[r²SCAN+rVV10] Ca1 F6 Sn2 (space group P-1): density ρ = 4.52 g cm⁻³, formation energy with respect to competing phases = -8 meV/atom, E_coh = 4.67 eV atom⁻¹
[DFT-PBE] Sn3 Th4 (space group I-43d): density ρ = 9.77 g cm⁻³, formation energy with respect to competing phases = 87 meV/atom, E_coh = 5.43 eV atom⁻¹, total DOS at the Fermi energy = 0.95 per eV per atom
[DFT-PBE] L21 ScAg2In: density ρ = 7.93 g cm⁻³, formation energy with respect to competing phases = -47 meV/atom, E_coh = 3.19 eV atom⁻¹, total DOS at the Fermi energy = 0.42 per eV per atom
[DFT-r2SCAN] Au1 La1 O2 (space group R-3m): density ρ = 7.88 g cm⁻³, formation energy with respect to competing phases = 60 meV/atom, E_coh = 5.61 eV atom⁻¹
[DFT-r2SCAN] Ba1 Ge1 Rh2 Si1 (space group I4mm): density ρ = 7.02 g cm⁻³, formation energy with respect to competing phases = 6 meV/atom, E_coh = 5.18 eV atom⁻¹, total DOS at the Fermi energy = 0.22 per eV per atom
[DFT-r2SCAN] NiCu2Zn (space group P4/mmm): density ρ = 9.06 g cm⁻³, formation energy with respect to competing phases = 6 meV/atom, E_coh = 3.60 eV atom⁻¹, total DOS at the Fermi energy = 0.25 per eV per atom
[r²SCAN+rVV10] Cd1 Cs1 La1 S3 (space group Cmcm): density ρ = 4.36 g cm⁻³, formation energy with respect to competing phases = 6 meV/atom, E_coh = 4.32 eV atom⁻¹
[DFT-r2SCAN] As1 Cu2 (space group P-62m): density ρ = 7.78 g cm⁻³, E_coh = 3.41 eV atom⁻¹, total DOS at the Fermi energy = 0.477 per eV per atom
[BEEF-vdW] Cu1 Nb5 Sn3 (space group P6_3/mcm): density ρ = 8.72 g cm⁻³, total DOS at the Fermi energy = 0.58 per eV per atom
[r²SCAN+rVV10] Cs1 Ir2 Si2 (space group I4/mmm): density ρ = 8.05 g cm⁻³, formation energy with respect to competing phases = 107 meV/atom, E_coh = 5.59 eV atom⁻¹, total DOS at the Fermi energy = 0.49 per eV per atom
[DFT-r2SCAN] ScSbO3 (space group Pnma): density ρ = 5.55 g cm⁻³, formation energy with respect to competing phases = 154 meV/atom, E_coh = 5.50 eV atom⁻¹
[DFT-PBEsol] LaNi2Ge2 (space group I4/mmm): density ρ = 7.90 g cm⁻³, total DOS at the Fermi energy = 0.84 per eV per atom
[r²SCAN+rVV10] Mo1 S4 Tl2 (space group I-42m): density ρ = 5.19 g cm⁻³, formation energy with respect to competing phases = 72 meV/atom, E_coh = 3.83 eV atom⁻¹
[DFT-r2SCAN] Li5 N3 Si1 (space group C222_1): density ρ = 2.26 g cm⁻³, formation energy with respect to competing phases = 36 meV/atom, E_coh = 3.85 eV atom⁻¹ [experiment: Li5 N3 Si1 (cubic, Ia-3): density 2.23 g/cm³]
[optB86b-vdW] Cs1 Li2 O2 Rb1 (space group C2/m): density ρ = 4.11 g cm⁻³, formation energy with respect to competing phases = 20 meV/atom
[DFT-r2SCAN] MgIn2S4 (space group Fd-3m): density ρ = 4.03 g cm⁻³, formation energy with respect to competing phases = -19 meV/atom, E_coh = 3.66 eV atom⁻¹ [experiment: density 4.132 g/cm³ (spinel, X-ray density)]
[DFT-r2SCAN] Ag1 In1 Mg2 Te4 (space group I-42m): density ρ = 4.78 g cm⁻³, formation energy with respect to competing phases = 8 meV/atom, E_coh = 2.93 eV atom⁻¹
[DFT-r2SCAN] Na2WO4 (space group Fd-3m): density ρ = 5.20 g cm⁻³, formation energy with respect to competing phases = -78 meV/atom, E_coh = 5.41 eV atom⁻¹
[DFT-r2SCAN] Cd2 Zr1 (space group I4/mmm): density ρ = 8.27 g cm⁻³, formation energy with respect to competing phases = -5 meV/atom, E_coh = 2.75 eV atom⁻¹, total DOS at the Fermi energy = 0.55 per eV per atom
[DFT-r2SCAN] Ba1 Be3 O4 (space group P6_322): density ρ = 4.39 g cm⁻³, E_coh = 6.04 eV atom⁻¹
[r²SCAN+rVV10] Sb1 Sc1 Sr1 (space group I4/mmm): density ρ = 4.69 g cm⁻³, formation energy with respect to competing phases = 26 meV/atom, E_coh = 3.98 eV atom⁻¹, total DOS at the Fermi energy = 0.65 per eV per atom
[r²SCAN+rVV10] Sr3NiRh (space group R3m): density ρ = 4.03 g cm⁻³, E_coh = 3.43 eV atom⁻¹, total DOS at the Fermi energy = 1.06 per eV per atom
[DFT-r2SCAN] Np1 Sn2 (space group Cmmm): density ρ = 9.87 g cm⁻³, formation energy with respect to competing phases = 24 meV/atom, E_coh = 4.05 eV atom⁻¹, total DOS at the Fermi energy = 0.55 per eV per atom
[DFT-r2SCAN] C2 Cd1 Mg3 Ti3 (space group R3m): density ρ = 4.03 g cm⁻³, formation energy with respect to competing phases = 10 meV/atom, E_coh = 4.47 eV atom⁻¹, total DOS at the Fermi energy = 0.29 per eV per atom